According to PBEsol, Ca2RuRhGe2 in P-4m2 (remark: without LO-TO splitting) has a highest Γ-point phonon frequency of 258 cm⁻¹.